First-principles data

r2SCAN+SOC gives a neutral Ge vacancy in Ti6IrGe2 (P-62m) (27-atom cell, from the pure elements) a defect formation energy of 3.83 eV.
HSE06 predicts that neutral V_Al in AlRhRuSi (F-43m) (32-atom host supercell, chemical potentials taken from the elemental phases) (remark: doubtful: it includes the strain energy of another functional's geometry) has a defect formation energy of 0.79 eV.
WC predicts that Ga2N2TaTi3 (P3m1) has a density of states within about 0.4 eV of the Fermi level of 0.448 states/eV per atom.
PBEsol predicts that the Po3Ra2Sr (10-10) surface (P-3m1) (4.4 Å thick) has a surface energy of 0.61 J/m².
rVV10 gives a neutral S vacancy (site 8 of 9) in Hf3Zr2S9Se (P3m1) (45-atom cell, from the pure elements) a defect formation energy of 4.16 eV.
r2SCAN predicts that neutral C_i in Co2Fe2MnNi7 (P-4m2) (48-atom host supercell, chemical potentials taken from the elemental phases) has a defect formation energy of 0.38 eV.
r2SCAN gives a (100)-cut slab of IrNi4 (thickness ≈ 8 Å, indexed as {310} in the underlying cubic cell, Cu substituted for the outermost Ni) a net moment of 0.70 μB per atom.
PBEsol predicts that the InPu (110) surface (P4/mmm) (11.0 Å thick) has a net moment of 2.83 μB per atom.
r2SCAN+D4 predicts that the BeS2Zn (010) surface (Cm) (5.4 Å thick) has an electron affinity of 3.65 eV.
r2SCAN predicts that Ag_W in AlO4W (Cmmm) (1 in every 4 substituted) (remark: doubtful: a missing or small moment may come from starting with too little spin, or none) has a density of states within about 0.4 eV of the Fermi level of 0.066 states/eV per atom.
r2SCAN predicts that neutral V_C (next to 6 Zr) in C2HfZr (P-3m1) (supercell size: 36 atoms) has a mean outward shift of the defect site's first shell of neighbours of 0.108 Å and a largest shift of a host atom of 0.108 Å.
HSE06 gives the BaBi2Li2Sr (11-20) surface (P-3m1) (4.9 Å thick) a computed band gap of 1.01 eV.
MACE-MPA-0 (machine-learned potential) predicts that Fe_Pt in HfPtSc (Pnma) (1 in every 8 substituted) has a substitution energy of 2.31 eV.
WC gives the In4PtSr (110) surface (Cmcm) (4.4 Å thick) (remark: doubtful: it includes the strain energy of another functional's geometry) a surface energy of 0.93 J/m².
MACE-MPA-0 (machine-learned potential) gives neutral Ag_Zr (14-fold site) in AgPtZr4 (P4/mmm) (24-atom host supercell, chemical potentials taken from the elemental phases) a defect formation energy of 0.72 eV.
PET-MAD-S 1.6 (machine-learned potential) gives the (110) surface of Hf4CN (I41md) (8.0 Å film) a surface energy of 2.71 J/m².
PBEsol gives the (110) surface of V3Fe2 (P4/mmm) (4.1 Å film) a work function of 4.69 eV.
r2SCAN gives the BaCuSn (100) surface (P4/nmm) (4.7 Å thick) a work function of 2.57 eV.
HSE06 gives CaPuO4 (R-3m) (remark: doubtful) a density of states within about 0.2 eV of the Fermi level of 0.182 states/eV per atom and a spin polarisation near the Fermi level of 100 %.
vdW-DF2 gives Cd_La in lanthanum(III) tungstate (C2/c) (1 in every 4 substituted) a computed widest gap near the Fermi level of 3.006 eV and a computed gap between filled and empty levels of 0.817 eV.
vdW-DF2 gives the (311) surface of gamma′-Ni3Al (Pm-3m) (5.3 Å film) a work function of 4.84 eV.
r2SCAN predicts that the BiGaO3 (100) surface (Pnma) (8.4 Å thick) has a computed smallest direct gap of 2.769 eV.
EAM (force field) gives the (110) surface of WPd3Cu2 (P4/mmm) (7.8 Å film) a surface energy of 1.76 J/m².
r2SCAN gives Cs4Ca2Cl4IBr3 (Amm2) a mean electron mass of 0.38 electron masses.
HSE06 predicts that the Hf2N5NbZr2 (010) surface (Imm2) (6.8 Å thick) (remark: doubtful) has a density of states within about 0.2 eV of the Fermi level of 0.256 states/eV per atom.
HSEsol gives a neutral Al-on-Cu antisite (site 2 of 3) in TaNbCu2Al2 (Amm2) (36-atom cell) a density of states within about 0.4 eV of the Fermi level of 0.379 states/eV per atom.
B1WC predicts that GST-124 (R3m) (remark: doubtful) has a computed widest gap near the Fermi level of 0.676 eV and a computed gap between filled and empty levels of 0.676 eV.
HISS gives AlO9Sr3Ti2 (P-3m1) a density of states within about 0.4 eV of the Fermi level of 0.299 states/eV per atom.
PET-MAD-S 1.6 (machine-learned potential) gives Cd3MgSSe3 (Cm) (remark: without LO-TO splitting) a top optical phonon of 314 cm⁻¹.
HSE06 predicts that the Al3Ga7 (110) surface (C2/m) (7.7 Å thick) has a work function of 4.43 eV.
v2-sregTM predicts that the C2CrTa (110) surface (P4/mmm) (6.5 Å thick) has a work function of 4.03 eV.
LDA gives Pb_Sb in SbSeTe (C2/m) (1 in every 12 substituted) (remark: doubtful: it includes the strain energy of another functional's geometry) a substitution energy of -0.02 eV.